When a freestanding 1.76 nm (111) film of cubic Rh (space group #225) (8 atomic layers thick, top surface covered by an ordered hydrogen overlayer at 8 atoms nm⁻²) is calculated with r2SCAN (remark: magnetic here, unlike the bulk, perhaps spuriously), the separation of atomic planes 1 and 2 from the top after relaxation is 2.185 Å, the separation of atomic planes 2 and 3 from the top after relaxation is 2.183 Å and the separation of atomic planes 3 and 4 from the top after relaxation is 2.200 Å.